Relaxed structures from a DFT study of F on O's site next to a vacancy of N in Si2N2O (Cmc21)

They can include metastable forms, forms that only their symmetry keeps from distorting, and reference structures, such as a clean host or a free molecule. Many lattices were held, and may come from another functional. Learned potentials proposed many of the starting structures, and made any amorphous part.

A supercell with the defect (1 F, 31 N, 15 O and 32 Si atoms, charge -1, net moment 1 μB), relaxed in r2SCAN:
79
Lattice="8.8847 5.501 0 4.4423 -8.2515 4.8559 4.4423 2.7505 -9.7118" pbc="T T T"
Si 10.472 6.35 -9.545
Si 7.271 -0.777 -7.281
O 4.356 1.572 -7.258
Si 5.94 1.934 -7.32
Si 11.81 1.891 -7.277
Si 10.431 4.636 -7.265
O 8.846 4.306 -7.023
N 10.815 6.17 -6.576
N 6.854 0.717 -6.508
N 10.861 0.664 -6.534
N 6.324 3.434 -6.517
N 11.393 3.4 -6.533
N 15.218 3.493 -6.539
F 8.593 -2.778 -5.193
Si 7.868 -4.253 -4.862
Si 10.444 0.82 -4.87
Si 11.751 3.563 -4.861
Si 10.469 6.323 -4.905
Si 6.012 -1.903 -4.846
Si 11.721 -1.937 -4.849
Si 7.274 0.871 -4.845
Si 5.996 3.61 -4.828
O 8.867 1.162 -4.661
O 13.302 -1.61 -4.571
O 13.314 3.894 -4.592
N 6.435 -3.397 -4.11
N 11.308 -3.439 -4.096
N 10.814 -0.676 -4.093
N 6.892 -0.625 -4.085
N 11.359 2.061 -4.101
N 10.821 4.809 -4.133
N 6.401 2.128 -4.04
Si 16.093 -0.821 -2.719
Si 6.02 -3.573 -2.478
Si 10.478 4.676 -2.453
Si 11.714 -3.594 -2.431
Si 7.291 -0.808 -2.428
Si 10.448 -0.826 -2.419
Si 11.752 1.923 -2.433
Si 6.043 1.994 -2.353
O 8.869 -1.135 -2.185
O 13.325 1.607 -2.222
O 4.459 1.681 -2.154
O 8.916 4.315 -2.194
N 6.879 -4.868 -1.745
N 6.389 -2.07 -1.677
N 11.36 -2.077 -1.653
N 1.971 0.674 -1.7
N 6.939 0.698 -1.65
N 10.827 0.685 -1.66
N 11.407 3.441 -1.687
N 6.44 3.495 -1.542
Si 7.287 -4.718 -0.073
Si 2.886 -1.901 -0.009
Si 6.031 -1.946 -0.006
Si 11.752 -1.915 0.024
Si 1.448 0.806 -0.028
Si 7.313 0.802 0.022
Si 10.457 0.838 0.018
O 8.85 -4.343 0.205
O 4.464 -1.586 0.243
O 13.334 -1.603 0.228
O 8.881 1.162 0.262
N 6.958 -6.206 0.733
N 6.375 -3.471 0.723
N 1.971 -0.669 0.747
N 11.37 2.099 0.749
N 11.347 -3.4 0.824
N 6.995 -0.731 0.757
N 10.847 -0.661 0.784
N 6.334 1.99 0.77
Si 7.317 -6.32 2.418
Si 6.006 -3.58 2.404
Si 11.792 -3.515 2.515
Si 10.521 -0.818 2.483
O 4.416 -3.784 2.618
O 8.942 -1.196 2.707
N 6.912 -4.821 3.179
N 11.567 -1.973 3.247

A supercell with the defect (1 F, 31 N, 15 O and 32 Si atoms, charge -1, net moment 1 μB), relaxed in HSE06:
79
Lattice="8.8847 5.501 0 4.4423 -8.2515 4.8559 4.4423 2.7505 -9.7118" pbc="T T T"
Si 10.477 6.349 -9.541
Si 7.27 -0.776 -7.28
O 4.357 1.594 -7.273
Si 5.944 1.937 -7.32
Si 11.805 1.894 -7.276
Si 10.434 4.64 -7.263
O 8.847 4.326 -7.033
N 10.827 6.168 -6.57
N 6.845 0.714 -6.505
N 10.869 0.661 -6.529
N 6.338 3.431 -6.514
N 11.38 3.397 -6.527
N 15.225 3.491 -6.536
F 8.589 -2.794 -5.202
Si 7.858 -4.258 -4.862
Si 10.446 0.817 -4.868
Si 11.748 3.561 -4.859
Si 10.47 6.321 -4.903
Si 6.013 -1.904 -4.846
Si 11.724 -1.938 -4.847
Si 7.272 0.868 -4.843
Si 5.999 3.607 -4.828
O 8.867 1.141 -4.67
O 13.307 -1.622 -4.576
O 13.313 3.877 -4.602
N 6.439 -3.395 -4.107
N 11.303 -3.436 -4.093
N 10.828 -0.673 -4.088
N 6.881 -0.623 -4.081
N 11.347 2.065 -4.097
N 10.832 4.813 -4.127
N 6.415 2.132 -4.036
Si 16.09 -0.822 -2.716
Si 6.021 -3.57 -2.477
Si 11.714 -3.591 -2.43
Si 7.289 -0.806 -2.428
Si 10.45 -0.824 -2.418
Si 11.748 1.925 -2.431
Si 6.045 1.997 -2.352
Si 10.479 4.681 -2.45
O 8.869 -1.115 -2.196
O 13.324 1.626 -2.233
O 4.46 1.698 -2.169
O 8.914 4.337 -2.204
N 6.867 -4.873 -1.745
N 6.401 -2.074 -1.673
N 1.981 0.673 -1.694
N 10.839 0.681 -1.655
N 11.393 3.438 -1.682
N 11.348 -2.081 -1.649
N 6.927 0.695 -1.646
N 6.451 3.492 -1.535
Si 7.283 -4.72 -0.074
Si 2.883 -1.903 -0.008
Si 6.032 -1.948 -0.005
Si 11.748 -1.919 0.025
Si 1.451 0.806 -0.026
Si 7.31 0.8 0.023
Si 10.46 0.835 0.02
O 8.851 -4.367 0.189
O 4.463 -1.607 0.231
O 13.333 -1.624 0.216
O 8.881 1.141 0.252
N 6.943 -6.201 0.738
N 6.388 -3.467 0.727
N 11.334 -3.397 0.829
N 1.982 -0.664 0.751
N 6.98 -0.727 0.762
N 10.858 -0.658 0.788
N 6.349 1.996 0.776
N 11.358 2.102 0.754
Si 7.315 -6.317 2.419
Si 6.009 -3.579 2.405
Si 11.787 -3.513 2.516
Si 10.52 -0.816 2.483
O 4.417 -3.772 2.607
O 8.939 -1.179 2.694
N 6.907 -4.821 3.184
N 11.552 -1.977 3.251

A supercell with the defect (1 F, 31 N, 15 O and 32 Si atoms, charge -1, net moment 1 μB), relaxed in PBEsol:
79
Lattice="8.8847 5.501 0 4.4423 -8.2515 4.8559 4.4423 2.7505 -9.7118" pbc="T T T"
Si 10.469 6.36 -9.549
Si 7.277 -0.783 -7.283
O 4.353 1.543 -7.258
Si 5.936 1.93 -7.326
Si 11.818 1.891 -7.28
Si 10.429 4.639 -7.27
O 8.847 4.278 -7.013
N 10.804 6.185 -6.596
N 6.863 0.717 -6.515
N 10.849 0.67 -6.542
N 6.31 3.435 -6.524
N 11.411 3.408 -6.543
N 15.211 3.489 -6.545
F 8.599 -2.797 -5.168
Si 11.72 -1.933 -4.851
Si 10.44 0.828 -4.873
Si 11.759 3.571 -4.865
Si 10.47 6.334 -4.916
Si 7.852 -4.279 -4.843
Si 6.015 -1.905 -4.848
Si 7.276 0.876 -4.847
Si 5.993 3.616 -4.83
O 13.298 -1.583 -4.551
O 8.866 1.201 -4.647
O 13.32 3.924 -4.572
N 6.415 -3.415 -4.118
N 11.306 -3.442 -4.104
N 10.796 -0.676 -4.1
N 6.913 -0.631 -4.093
N 11.375 2.062 -4.109
N 10.807 4.812 -4.146
N 6.381 2.124 -4.047
Si 16.099 -0.809 -2.744
Si 6.012 -3.577 -2.475
Si 10.472 4.673 -2.459
Si 11.717 -3.6 -2.436
Si 7.298 -0.814 -2.43
Si 10.444 -0.831 -2.42
Si 11.754 1.919 -2.433
Si 6.036 1.987 -2.354
O 8.87 -1.172 -2.16
O 13.323 1.57 -2.197
O 8.916 4.276 -2.176
O 4.457 1.642 -2.13
N 6.898 -4.864 -1.752
N 6.37 -2.065 -1.685
N 11.377 -2.077 -1.661
N 1.944 0.68 -1.708
N 6.96 0.701 -1.66
N 10.81 0.687 -1.665
N 11.426 3.448 -1.696
N 6.423 3.494 -1.551
Si 7.294 -4.71 -0.076
Si 2.894 -1.893 -0.013
Si 6.029 -1.938 -0.007
Si 11.761 -1.911 0.021
Si 1.425 0.811 -0.031
Si 7.321 0.809 0.019
Si 10.456 0.841 0.02
O 8.851 -4.303 0.224
O 13.34 -1.567 0.241
O 4.467 -1.55 0.267
O 8.884 1.195 0.287
N 6.979 -6.207 0.724
N 6.361 -3.471 0.715
N 1.96 -0.667 0.738
N 7.016 -0.733 0.748
N 11.39 2.097 0.741
N 11.366 -3.403 0.817
N 10.836 -0.666 0.781
N 6.319 1.99 0.756
Si 7.319 -6.326 2.416
Si 6.007 -3.581 2.401
Si 11.795 -3.526 2.512
Si 10.522 -0.83 2.486
O 4.419 -3.812 2.642
O 8.945 -1.226 2.728
N 6.927 -4.817 3.172
N 11.573 -1.985 3.253

A supercell with the defect (1 F, 31 N, 15 O and 32 Si atoms, charge -1, net moment 1 μB), relaxed in RPBE:
79
Lattice="8.8847 5.501 0 4.4423 -8.2515 4.8559 4.4423 2.7505 -9.7118" pbc="T T T"
Si 10.467 6.367 -9.546
Si 7.281 -0.79 -7.286
O 4.35 1.496 -7.263
Si 5.93 1.921 -7.331
Si 11.828 1.882 -7.281
Si 10.42 4.629 -7.272
O 8.844 4.228 -6.996
N 10.827 0.676 -6.552
N 11.433 3.412 -6.552
N 15.191 3.491 -6.551
N 10.778 6.187 -6.604
N 6.88 0.72 -6.522
N 6.283 3.44 -6.533
F 8.606 -2.782 -5.108
Si 11.729 -1.922 -4.852
Si 10.433 0.838 -4.875
Si 11.762 3.58 -4.867
Si 10.465 6.344 -4.918
Si 7.855 -4.283 -4.83
Si 6.005 -1.898 -4.847
Si 7.278 0.884 -4.847
Si 5.989 3.627 -4.832
O 8.864 1.248 -4.633
O 13.316 3.977 -4.558
O 13.3 -1.528 -4.533
N 10.778 4.807 -4.155
N 6.383 -3.425 -4.129
N 11.328 -3.445 -4.114
N 10.775 -0.677 -4.108
N 6.927 -0.631 -4.098
N 6.355 2.123 -4.054
N 11.398 2.059 -4.117
Si 16.101 -0.818 -2.755
Si 6.004 -3.588 -2.477
Si 10.468 4.664 -2.46
Si 11.72 -3.608 -2.437
Si 7.301 -0.821 -2.43
Si 10.436 -0.839 -2.421
Si 11.76 1.91 -2.435
Si 6.032 1.981 -2.353
O 13.321 1.515 -2.179
O 8.919 4.226 -2.156
O 8.868 -1.222 -2.146
O 4.459 1.591 -2.109
N 6.924 -4.861 -1.762
N 6.344 -2.062 -1.695
N 11.4 -2.072 -1.669
N 1.919 0.685 -1.719
N 6.987 0.707 -1.667
N 10.781 0.693 -1.674
N 11.457 3.454 -1.707
N 6.402 3.501 -1.556
Si 7.304 -4.702 -0.079
Si 2.907 -1.887 -0.015
Si 6.028 -1.931 -0.008
Si 11.769 -1.899 0.019
Si 1.423 0.813 -0.032
Si 7.326 0.818 0.02
Si 10.448 0.851 0.019
O 8.853 -4.248 0.24
O 4.473 -1.504 0.287
O 13.342 -1.508 0.256
O 8.882 1.248 0.307
N 7.012 -6.213 0.714
N 6.341 -3.476 0.704
N 1.948 -0.673 0.729
N 7.046 -0.738 0.738
N 6.29 1.982 0.747
N 11.414 2.092 0.731
N 11.395 -3.405 0.808
N 10.811 -0.669 0.775
Si 7.327 -6.334 2.414
Si 6.005 -3.587 2.396
Si 11.805 -3.533 2.512
Si 10.52 -0.84 2.488
O 4.42 -3.855 2.646
O 8.948 -1.274 2.747
N 6.955 -4.811 3.162
N 11.599 -1.982 3.246
